Relaxed structures from a DFT study of a Ga vacancy near the interface of SiO2 on the polar faces of Al0.25Ga0.75N

They can include metastable forms and reference structures, such as a clean host or a free molecule. Learned potentials proposed many of the starting structures, and made any amorphous part.

A periodic cell (Al20Ga58H6N75O73Si33, net moment 3 μB), relaxed in r2SCAN:
265
Lattice="11.4786 0 0 -0.4415 11.4701 0 0.8757 -0.6175 24.9292" pbc="T T T"
N 2.27 8.831 0.419
N 8.472 7.167 0.481
N 4.59 11.051 0.552
N 9.365 4.151 0.669
N 6.223 4.889 0.735
N 3.268 5.709 0.693
N 0.129 6.44 0.685
N 5.404 7.924 0.667
N 1.839 0.402 0.843
N 7.193 1.891 0.833
N 1.007 3.382 0.814
N 10.723 9.541 0.827
N 7.749 10.3 0.817
N 10.344 1.128 0.9
N 4.099 2.694 0.933
Ga 1.895 7.025 1.231
Ga 10.256 7.694 1.228
Ga 4.067 9.291 1.183
Ga 6.758 0.073 1.31
Ga 3.709 0.841 1.27
Ga 11.126 4.684 1.298
Ga 8.006 5.409 1.263
Al 4.991 6.166 1.348
Ga 7.201 8.492 1.312
Al 1.02 10.056 1.251
Al 0.561 1.648 1.431
Ga 8.977 2.379 1.371
Ga 2.753 3.971 1.402
Al 9.454 10.847 1.389
Ga 5.88 3.157 1.468
N 3.69 0.85 3.249
N 11.141 4.676 3.242
N 4.97 6.214 3.244
N 1.949 7.013 3.214
N 10.238 7.707 3.229
N 4.073 9.226 3.181
N 1.071 9.977 3.165
N 6.733 0.088 3.26
N 0.593 1.637 3.293
N 8.936 2.394 3.313
N 2.772 3.995 3.335
N 8.01 5.465 3.261
N 7.142 8.467 3.27
N 9.411 10.79 3.264
N 5.873 3.198 3.377
Ga 1.917 0.321 3.845
Ga 0.142 6.472 3.816
Al 5.379 7.983 3.827
Al 2.352 8.759 3.844
Ga 10.748 9.49 3.805
Ga 10.289 1.117 3.891
Ga 7.171 1.87 3.934
Ga 4.085 2.647 3.915
Ga 0.999 3.426 3.918
Ga 9.365 4.195 3.878
Al 6.274 4.968 3.882
Al 3.229 5.745 3.878
Ga 7.624 10.282 3.863
Ga 4.536 11.019 3.885
Ga 8.506 7.226 4.016
N 0.35 6.271 5.742
N 5.31 8.03 5.731
N 10.789 9.733 5.72
N 1.905 0.338 5.791
N 10.277 1.115 5.826
N 9.408 4.187 5.822
N 6.237 4.936 5.769
N 3.209 5.749 5.782
N 2.367 8.748 5.772
N 7.561 10.339 5.814
N 7.146 1.844 5.871
N 4.064 2.641 5.855
N 0.965 3.423 5.85
N 4.553 11.012 5.856
N 8.385 7.225 5.985
Ga 8.934 2.385 6.433
Ga 2.746 3.959 6.438
Al 11.132 4.642 6.434
Ga 7.998 5.375 6.412
Al 1.961 7.01 6.418
Ga 7.047 8.562 6.388
Al 4.085 9.27 6.442
Ga 9.34 10.799 6.425
Al 6.712 0.103 6.456
Ga 3.66 0.844 6.464
Ga 0.577 1.603 6.451
Ga 5.837 3.169 6.471
Ga 4.982 6.245 6.482
Ga 1.066 10.03 6.458
Ga 8.569 7.283 8.201
N 6.731 0.121 8.348
N 8.945 2.405 8.35
N 11.154 4.666 8.303
N 1.934 6.994 8.299
N 9.381 10.801 8.339
N 3.637 0.895 8.414
N 0.615 1.577 8.39
N 5.833 3.238 8.424
N 2.786 3.936 8.375
N 8.005 5.434 8.39
N 7.09 8.517 8.377
N 4.144 9.238 8.354
N 1.051 10.099 8.395
N 5.041 6.254 8.474
Al 4.087 2.684 8.936
Ga 0.163 6.439 8.877
N 10.237 7.765 8.86
Al 1.923 0.367 9.05
Ga 10.272 1.126 8.963
Ga 7.177 1.919 9.008
Ga 1.012 3.39 9.015
Ga 9.383 4.192 8.993
Ga 3.256 5.701 9.04
Ga 2.356 8.786 8.996
Ga 10.751 9.629 9.015
Ga 7.619 10.289 8.983
Ga 4.536 11.051 9.009
Al 6.306 4.967 9.111
Al 5.413 8.014 9.126
N 4.055 2.718 10.776
N 0.208 6.449 10.844
N 10.273 1.127 10.866
N 9.41 4.118 10.901
Ga 10.234 7.728 10.909
N 2.338 8.727 10.924
N 7.639 10.301 10.898
N 1.932 0.384 10.962
N 7.24 1.931 10.951
N 0.972 3.328 10.951
N 3.193 5.735 11.025
N 10.716 9.597 11.005
N 4.519 11.04 10.98
N 6.293 4.924 11.072
N 5.347 8.077 11.105
Al 1.883 6.993 11.266
Ga 3.723 0.965 11.434
Ga 6.75 0.143 11.517
Al 0.541 1.557 11.526
Al 9.002 2.377 11.546
Ga 11.18 4.675 11.503
Ga 9.38 10.842 11.535
Ga 5.786 3.071 11.579
N 8.537 7.219 11.649
Ga 2.727 3.893 11.651
Ga 8.102 5.295 11.732
Ga 7.132 8.61 11.722
Al 3.958 9.35 11.69
Ga 4.968 6.224 11.79
Ga 1.023 10.042 11.81
H 8.725 7.314 12.657
O 5.125 2.025 13.044
O 11.736 1.116 13.179
O 9.292 2.183 13.245
H 2.76 3.777 13.17
O 11.3 5.174 13.232
O 6.96 -0.018 13.286
O 3.204 9.682 13.261
O 8.607 5 13.447
O 7.511 8.99 13.486
O 5.033 6.068 13.616
O 9.131 11.094 13.663
Si 10.316 1.157 13.937
Si 7.55 10.495 14.038
Si 10.022 5.184 14.195
Si 5.248 2.22 14.664
O 3.274 7.589 14.81
Si 3.24 9.195 14.816
O 6.412 3.361 14.878
Si 4.214 6.289 14.995
O 9.965 6.609 15.029
O 3.766 2.614 15.18
O 3.103 5.124 15.227
O 10.255 4.069 15.328
O 4.658 9.756 15.305
O 5.603 0.914 15.527
O 10.62 1.487 15.489
O 7.121 10.617 15.593
O 1.222 3.185 15.72
O 2.002 9.573 15.827
Si 2.761 3.676 15.852
Si 11.134 2.943 16.048
O 7.79 5.545 15.961
Si 5.556 10.896 15.986
Si 7.185 4.014 16.15
O 5.158 6.477 16.339
Si 8.961 6.68 16.288
O 8.686 8.28 16.576
O 10.979 9.685 16.691
O 8.232 2.959 16.796
Si 1.055 9.422 17.151
O 6.03 4.204 17.278
O 3.064 3.763 17.418
Si 9.534 9.401 17.414
O 5.233 10.696 17.533
O 10.726 3.022 17.622
Si 5.689 5.729 17.707
O 9.561 6.18 17.714
O 8.643 10.724 17.767
O 1.138 7.964 17.917
Si 9.175 2.944 18.131
O 1.536 10.563 18.228
O 7.018 6.28 18.515
Si 3.21 4.629 18.754
O 4.47 5.654 18.755
O 1.911 5.572 18.938
Si 8.54 5.786 18.92
O 9.969 8.896 18.899
O 9.018 1.59 18.977
Si 5.537 -0.39 19.081
Si 8.58 0.05 19.118
O 8.698 4.177 19.087
O 4.589 0.925 19.218
Si 1.46 7.088 19.268
O 7.028 0.027 19.483
Si 1.785 -0.34 19.744
O 3.458 3.479 19.849
O 2.155 1.223 19.933
O 4.57 9.737 19.853
O 2.671 7.855 20.017
Si 3.631 1.899 20.113
Si 10.086 9.822 20.236
O 11.304 10.868 20.187
O 9.008 6.516 20.28
O 11.675 6.853 20.285
O 8.801 10.768 20.395
Si 3.347 9.137 20.733
O 2.261 10.332 20.81
Si 10.291 7.109 21.073
O 10.214 8.699 21.37
O 4.311 1.938 21.573
O 5.758 -0.246 22.082
O 3.662 8.678 22.269
Si 5.232 1.164 22.619
O 10.146 6.432 22.58
O 6.171 8.621 23.127
O 5.338 4.169 23.22
O 1.542 7.305 23.21
O 11.485 4.236 23.284
O 2.738 4.708 23.314
O 6.44 1.926 23.394
O 10.161 1.904 23.368
O 8.769 4.105 23.351
O 7.403 6.241 23.38
O 8.183 -0.579 23.544
O 1.528 0.876 23.463
O 4.685 6.596 23.515
O 8.749 8.312 23.525
Si 2.675 8.38 23.535
Ga 5.996 10.354 23.498
O 10.32 10.342 23.62
O 4.113 0.631 23.749
Ga 7.012 3.718 23.714
Ga 1.167 5.568 23.651
Si 8.964 6.727 23.659
O 1.957 9.854 23.651
Ga 11.26 0.589 23.848
Si 10.187 3.45 23.78
Si 4.191 5.068 23.819
Si 6.153 7.224 23.815
Si 2.686 -0.066 24.012
Si 8.843 9.837 23.972
H 8.027 1.251 24.736
H 1.915 2.75 24.718
H 11.544 8.999 24.734
H 5.069 2.132 24.851

A periodic cell (Al20Ga58H6N75O73Si33, charge -1, net moment 2 μB), relaxed in r2SCAN:
265
Lattice="11.4786 0 0 -0.4415 11.4701 0 0.8757 -0.6175 24.9292" pbc="T T T"
N 2.262 8.831 0.413
N 8.467 7.169 0.483
N 4.582 11.05 0.55
N 9.361 4.154 0.666
N 6.219 4.888 0.733
N 3.26 5.707 0.689
N 0.122 6.44 0.677
N 5.399 7.921 0.665
N 1.831 0.401 0.837
N 7.188 1.89 0.83
N 0.998 3.383 0.815
N 10.717 9.539 0.823
N 7.742 10.299 0.812
N 10.338 1.126 0.899
N 4.091 2.692 0.932
Ga 4.057 9.287 1.186
Ga 6.752 0.072 1.314
Ga 3.7 0.84 1.277
Ga 11.121 4.692 1.319
Ga 8.003 5.411 1.272
Ga 1.882 7.02 1.252
Ga 10.254 7.689 1.251
Ga 7.197 8.489 1.321
Al 1.012 10.052 1.256
Al 0.555 1.649 1.436
Ga 8.972 2.382 1.374
Ga 2.743 3.97 1.409
Al 4.982 6.162 1.351
Al 9.449 10.842 1.392
Ga 5.873 3.154 1.468
N 3.68 0.845 3.249
N 11.131 4.679 3.246
N 4.962 6.208 3.24
N 1.941 7.009 3.214
N 10.231 7.699 3.227
N 4.065 9.224 3.175
N 1.062 9.972 3.16
N 6.724 0.084 3.259
N 0.585 1.634 3.293
N 8.927 2.389 3.31
N 2.763 3.99 3.336
N 8.002 5.462 3.262
N 7.133 8.462 3.271
N 9.402 10.785 3.261
N 5.864 3.192 3.373
Ga 1.904 0.315 3.849
Al 5.368 7.976 3.825
Al 2.34 8.747 3.844
Ga 10.739 9.474 3.813
Ga 10.281 1.111 3.891
Ga 7.164 1.867 3.936
Ga 4.074 2.645 3.918
Ga 0.984 3.432 3.93
Ga 9.363 4.194 3.883
Al 6.267 4.964 3.883
Al 3.215 5.743 3.89
Ga 0.132 6.469 3.932
Ga 7.616 10.276 3.863
Ga 4.525 11.012 3.886
Ga 8.511 7.225 4.032
N 5.286 8.023 5.72
N 10.773 9.716 5.715
N 1.896 0.324 5.791
N 10.264 1.101 5.823
N 9.407 4.18 5.819
N 6.23 4.92 5.765
N 3.222 5.741 5.786
N 0.275 6.339 5.801
N 2.358 8.733 5.762
N 7.546 10.332 5.809
N 7.139 1.837 5.87
N 4.054 2.631 5.856
N 0.952 3.402 5.854
N 4.543 11.003 5.854
N 8.331 7.217 5.991
Al 6.702 0.097 6.449
Ga 0.567 1.6 6.437
Ga 8.935 2.388 6.426
Ga 2.727 3.961 6.426
Al 11.153 4.712 6.4
Ga 7.99 5.358 6.401
Al 1.886 6.967 6.38
Ga 7.012 8.557 6.378
Al 4.06 9.252 6.428
Ga 1.047 10.001 6.43
Ga 9.332 10.781 6.415
Ga 3.645 0.835 6.457
Ga 5.826 3.162 6.467
Ga 4.969 6.233 6.471
Ga 8.569 7.28 8.133
N 6.719 0.113 8.342
N 8.933 2.397 8.345
N 11.146 4.649 8.291
N 1.935 6.977 8.29
N 4.135 9.225 8.342
N 9.366 10.792 8.332
N 3.625 0.882 8.415
N 0.598 1.567 8.379
N 5.823 3.229 8.424
N 2.779 3.921 8.371
N 8 5.427 8.382
N 7.079 8.51 8.367
N 1.036 10.081 8.371
N 5.038 6.242 8.469
Ga 0.145 6.437 8.814
Ga 10.258 1.118 8.946
Al 4.078 2.676 8.929
N 10.215 7.757 8.85
Al 1.896 0.348 9.012
Ga 7.169 1.91 8.997
Ga 0.997 3.385 8.995
Ga 9.38 4.189 8.977
Ga 3.249 5.691 9.018
Ga 2.342 8.767 8.963
Ga 10.737 9.612 8.986
Ga 7.605 10.275 8.971
Ga 4.528 11.03 8.99
Al 6.306 4.962 9.102
Al 5.407 8.001 9.109
N 4.049 2.693 10.78
N 0.19 6.436 10.809
N 1.893 0.36 10.924
N 10.256 1.117 10.854
N 7.23 1.915 10.941
N 0.964 3.316 10.939
N 9.399 4.108 10.896
Ga 10.214 7.707 10.871
N 2.323 8.715 10.895
N 7.621 10.292 10.89
N 3.187 5.718 11.017
N 10.697 9.579 10.985
N 4.501 11.016 10.974
N 6.286 4.916 11.072
N 5.339 8.064 11.09
Al 1.867 6.976 11.21
Ga 3.676 0.925 11.336
Ga 6.731 0.135 11.511
Al 0.523 1.548 11.501
Al 8.99 2.367 11.532
Ga 11.173 4.671 11.48
Ga 9.367 10.829 11.505
Ga 5.785 3.063 11.578
Ga 2.716 3.878 11.643
N 8.525 7.21 11.638
Ga 8.098 5.287 11.73
Ga 7.122 8.597 11.707
Al 3.943 9.315 11.671
Ga 4.957 6.216 11.778
Ga 0.998 10.016 11.774
H 8.722 7.309 12.643
O 5.204 2.091 13.081
O 11.73 1.116 13.16
O 9.283 2.182 13.237
H 2.754 3.758 13.165
O 11.306 5.173 13.214
O 6.943 -0.038 13.282
O 3.204 9.574 13.256
O 8.616 5.025 13.454
O 7.511 8.979 13.476
O 5.026 6.133 13.615
O 9.124 11.093 13.657
Si 10.312 1.155 13.919
Si 7.549 10.485 14.024
Si 10.038 5.193 14.188
Si 5.302 2.273 14.686
Si 3.242 9.205 14.837
O 6.431 3.441 14.92
Si 4.249 6.297 15.022
O 9.998 6.613 15.039
O 3.323 7.612 14.975
O 3.803 2.614 15.205
O 3.136 5.125 15.219
O 10.282 4.077 15.324
O 4.616 9.883 15.298
O 10.634 1.492 15.47
O 5.707 0.994 15.575
O 7.133 10.602 15.584
O 1.251 3.184 15.714
Si 2.79 3.681 15.848
O 1.978 9.598 15.815
Si 11.16 2.943 16.031
O 7.836 5.553 16.004
Si 5.586 10.947 15.991
Si 7.228 4.029 16.196
Si 9.004 6.693 16.304
O 5.22 6.431 16.355
O 8.704 8.289 16.584
O 10.975 9.716 16.706
O 8.277 2.955 16.806
Si 1.054 9.444 17.15
O 3.088 3.79 17.417
O 6.101 4.193 17.358
Si 9.533 9.419 17.427
O 5.287 10.713 17.542
O 10.769 3.014 17.613
Si 5.734 5.721 17.745
O 9.608 6.21 17.735
O 8.632 10.735 17.784
O 1.135 7.986 17.92
Si 9.223 2.946 18.138
O 1.548 10.581 18.224
O 7.058 6.292 18.549
Si 3.23 4.648 18.756
O 4.499 5.663 18.776
O 1.934 5.597 18.931
Si 8.585 5.799 18.935
O 9.968 8.909 18.91
O 9.061 1.599 18.995
Si 5.558 -0.368 19.085
Si 8.592 0.067 19.139
O 8.756 4.189 19.086
O 4.594 0.938 19.204
Si 1.475 7.11 19.267
O 7.04 0.071 19.51
Si 1.796 -0.325 19.742
O 3.464 3.491 19.848
O 2.163 1.238 19.927
O 4.587 9.758 19.854
O 2.692 7.88 20.001
Si 3.641 1.91 20.108
Si 10.099 9.833 20.247
O 11.313 10.882 20.18
O 9.043 6.522 20.299
O 11.7 6.865 20.294
O 8.812 10.775 20.411
Si 3.364 9.155 20.736
O 2.275 10.349 20.805
Si 10.322 7.119 21.095
O 10.248 8.711 21.378
O 4.326 1.942 21.562
O 5.749 -0.251 22.089
O 3.666 8.681 22.267
Si 5.232 1.165 22.622
O 10.163 6.445 22.598
O 6.17 8.62 23.125
O 5.335 4.168 23.219
O 1.55 7.302 23.194
O 8.767 4.104 23.342
O 11.481 4.238 23.272
O 2.736 4.71 23.303
O 6.442 1.927 23.389
O 10.161 1.908 23.361
O 7.407 6.245 23.377
O 8.175 -0.58 23.538
O 1.519 0.872 23.452
O 4.686 6.593 23.509
O 8.751 8.316 23.513
Si 2.674 8.38 23.536
Ga 5.988 10.351 23.509
O 1.959 9.857 23.634
O 10.31 10.349 23.61
O 4.1 0.644 23.741
Ga 7.01 3.721 23.72
Ga 1.165 5.567 23.66
Si 8.966 6.733 23.668
Si 10.185 3.454 23.78
Si 4.187 5.068 23.821
Si 6.152 7.223 23.817
Ga 11.254 0.593 23.855
Si 2.678 -0.065 24.009
Si 8.836 9.84 23.972
H 8.022 1.248 24.734
H 1.904 2.756 24.719
H 11.539 8.989 24.729
H 5.053 2.132 24.85

A periodic cell (Al20Ga58H6N75O73Si33, charge -2, net moment 1 μB), relaxed in r2SCAN:
265
Lattice="11.4786 0 0 -0.4415 11.4701 0 0.8757 -0.6175 24.9292" pbc="T T T"
N 2.274 8.83 0.418
N 8.481 7.165 0.49
N 4.599 11.049 0.563
N 9.376 4.147 0.671
N 6.234 4.881 0.74
N 3.276 5.698 0.696
N 0.137 6.435 0.691
N 5.412 7.919 0.676
N 1.85 0.396 0.841
N 7.205 1.884 0.841
N 1.012 3.373 0.825
N 10.732 9.538 0.832
N 7.762 10.301 0.825
N 10.354 1.116 0.91
N 4.108 2.68 0.935
Ga 4.07 9.285 1.205
Ga 6.77 0.068 1.34
Ga 3.714 0.831 1.307
Ga 11.137 4.684 1.336
Ga 8.021 5.407 1.292
Ga 1.897 7.015 1.271
Ga 10.274 7.692 1.286
Ga 7.216 8.487 1.342
Al 1.023 10.046 1.289
Ga 8.992 2.375 1.398
Ga 2.76 3.958 1.421
Al 4.998 6.157 1.364
Al 9.469 10.832 1.432
Al 0.571 1.638 1.459
Ga 5.888 3.147 1.483
N 4.982 6.198 3.248
N 1.962 7 3.222
N 10.25 7.696 3.24
N 4.086 9.216 3.186
N 1.083 9.964 3.176
N 6.742 0.077 3.277
N 3.698 0.837 3.267
N 0.603 1.619 3.31
N 8.946 2.379 3.327
N 2.781 3.978 3.344
N 11.147 4.662 3.254
N 8.02 5.455 3.276
N 7.155 8.455 3.287
N 9.416 10.777 3.283
N 5.882 3.184 3.385
Al 5.39 7.968 3.839
Ga 1.919 0.295 3.884
Ga 10.3 1.092 3.931
Ga 4.091 2.636 3.94
Ga 9.383 4.184 3.904
Al 6.286 4.956 3.9
Al 3.232 5.732 3.901
Al 2.354 8.741 3.861
Ga 10.755 9.472 3.939
Ga 7.643 10.27 3.895
Ga 4.545 11.005 3.907
Ga 7.185 1.859 3.957
Ga 1 3.418 3.952
Ga 0.14 6.46 3.954
Ga 8.546 7.222 4.059
N 5.312 8.013 5.731
N 1.94 0.316 5.818
N 9.426 4.171 5.838
N 6.248 4.907 5.78
N 3.252 5.724 5.789
N 0.307 6.283 5.8
N 2.379 8.721 5.769
N 10.765 9.603 5.794
N 7.58 10.324 5.838
N 10.276 1.107 5.855
N 7.16 1.828 5.891
N 4.08 2.624 5.876
N 0.978 3.372 5.872
N 4.574 10.995 5.871
N 8.337 7.191 6.014
Ga 0.592 1.57 6.447
Ga 8.962 2.377 6.443
Ga 2.744 3.953 6.443
Al 11.183 4.688 6.414
Ga 8.007 5.34 6.418
Al 1.895 6.945 6.364
Ga 7.037 8.552 6.393
Al 4.076 9.242 6.426
Ga 0.996 9.975 6.407
Ga 9.425 10.731 6.407
Al 6.738 0.083 6.467
Ga 3.67 0.823 6.469
Ga 5.847 3.151 6.481
Ga 4.985 6.223 6.486
Ga 8.613 7.27 8.128
N 11.173 4.625 8.31
N 1.957 6.943 8.257
N 4.173 9.21 8.339
N 6.748 0.098 8.367
N 3.658 0.868 8.44
N 0.629 1.542 8.402
N 8.958 2.382 8.368
N 5.849 3.218 8.443
N 2.799 3.908 8.388
N 8.026 5.417 8.402
N 7.111 8.492 8.389
N 1.069 10.062 8.387
N 9.402 10.771 8.366
N 5.054 6.231 8.484
Ga 10.287 1.098 8.949
Al 4.1 2.669 8.937
Ga 0.199 6.411 8.854
N 10.24 7.733 8.914
Ga 2.37 8.709 8.91
Al 1.929 0.323 9.005
Ga 7.195 1.9 9.009
Ga 1.021 3.36 9.011
Ga 9.406 4.177 8.989
Ga 10.775 9.567 8.95
Ga 7.641 10.256 8.976
Ga 4.554 11.007 8.994
Al 6.324 4.958 9.111
Ga 3.246 5.693 9.056
Al 5.433 7.986 9.112
N 4.072 2.679 10.79
N 0.24 6.391 10.821
N 2.37 8.659 10.817
N 10.286 1.092 10.869
N 9.418 4.089 10.912
Ga 10.277 7.661 10.917
N 7.669 10.266 10.914
N 1.938 0.315 10.959
N 7.257 1.902 10.96
N 0.987 3.263 10.967
N 3.195 5.702 11.026
N 4.536 10.994 11
N 6.304 4.911 11.085
N 5.351 8.058 11.12
N 10.798 9.546 11.092
Ga 3.728 0.92 11.357
Ga 6.776 0.117 11.519
Al 0.544 1.502 11.536
Al 9.021 2.348 11.547
Ga 11.203 4.644 11.48
Al 1.865 6.963 11.531
Ga 9.422 10.798 11.482
Ga 5.81 3.058 11.577
Ga 2.737 3.878 11.649
Al 3.928 9.297 11.638
Ga 1.15 9.95 11.553
Ga 8.117 5.279 11.73
N 8.56 7.208 11.679
Ga 7.141 8.579 11.733
Ga 4.945 6.197 11.785
H 8.747 7.293 12.686
O 5.197 2.094 13.089
O 2.816 9.695 13.12
O 11.736 0.956 13.174
O 9.348 2.153 13.248
H 2.76 3.732 13.171
O 11.3 5.091 13.235
O 6.979 0.017 13.297
O 8.603 4.997 13.465
O 7.453 8.986 13.511
O 5.034 6.11 13.634
O 9.102 11.063 13.812
Si 10.328 1.097 13.958
Si 7.51 10.488 14.072
Si 10.027 5.177 14.187
Si 5.285 2.359 14.678
Si 3.087 9.334 14.712
O 6.416 3.527 14.867
O 3.443 7.786 14.864
Si 4.232 6.387 15.001
O 9.984 6.623 15.008
O 4.393 10.226 14.975
O 3.791 2.751 15.174
O 3.057 5.276 15.245
O 10.242 4.107 15.372
O 10.682 1.514 15.485
O 5.714 1.138 15.645
O 6.955 10.566 15.603
O 1.231 3.266 15.722
Si 2.761 3.796 15.83
O 1.897 9.61 15.796
Si 5.422 11.029 15.908
Si 11.148 2.977 16.046
O 7.791 5.618 15.975
Si 7.196 4.093 16.158
Si 8.98 6.725 16.263
O 5.16 6.51 16.372
O 8.672 8.321 16.524
O 10.946 9.718 16.674
O 8.238 3.012 16.769
Si 1.008 9.449 17.15
O 6.06 4.247 17.314
O 3.077 3.85 17.399
Si 9.5 9.442 17.374
O 4.967 10.639 17.403
O 10.73 3.021 17.626
Si 5.687 5.765 17.736
O 9.565 6.251 17.709
O 8.637 10.789 17.679
O 1.102 7.989 17.909
Si 9.168 2.98 18.108
O 1.49 10.585 18.229
O 7.015 6.331 18.533
Si 3.199 4.665 18.763
O 4.471 5.676 18.793
O 8.947 1.627 18.948
O 1.891 5.601 18.945
Si 8.542 5.835 18.908
O 9.899 8.937 18.867
Si 5.425 -0.397 18.954
Si 8.519 0.08 19.022
O 4.52 0.943 19.135
O 8.709 4.224 19.056
O 6.945 0.007 19.249
Si 1.432 7.118 19.266
Si 1.728 -0.329 19.753
O 3.412 3.482 19.832
O 4.502 9.775 19.818
O 2.122 1.226 19.954
O 2.657 7.872 19.994
Si 3.605 1.902 20.092
Si 10.005 9.861 20.207
O 11.23 10.905 20.16
O 8.999 6.541 20.278
O 11.648 6.91 20.281
O 8.704 10.797 20.317
Si 3.311 9.153 20.734
O 2.189 10.318 20.808
Si 10.266 7.147 21.086
O 10.146 8.742 21.34
O 4.349 1.919 21.516
O 5.778 -0.26 22.08
O 3.654 8.677 22.25
Si 5.244 1.154 22.602
O 10.137 6.464 22.578
O 6.161 8.622 23.136
O 5.345 4.168 23.22
O 1.558 7.301 23.198
O 8.773 4.09 23.342
O 11.474 4.265 23.27
O 2.748 4.709 23.308
O 6.448 1.926 23.367
O 10.195 1.911 23.358
O 7.411 6.248 23.384
O 8.189 -0.581 23.542
O 1.533 0.866 23.456
O 4.693 6.592 23.518
O 8.748 8.321 23.532
Si 2.683 8.379 23.547
Ga 6.001 10.356 23.526
O 1.975 9.858 23.629
O 10.319 10.35 23.593
O 4.109 0.643 23.716
Ga 7.018 3.715 23.733
Ga 1.18 5.568 23.684
Si 8.966 6.739 23.684
Si 10.197 3.454 23.789
Si 4.198 5.065 23.834
Si 6.157 7.226 23.833
Ga 11.27 0.587 23.877
Si 2.693 -0.067 24.018
Si 8.853 9.845 23.99
H 8.045 1.239 24.746
H 1.919 2.739 24.73
H 11.553 8.989 24.739
H 5.066 2.11 24.852
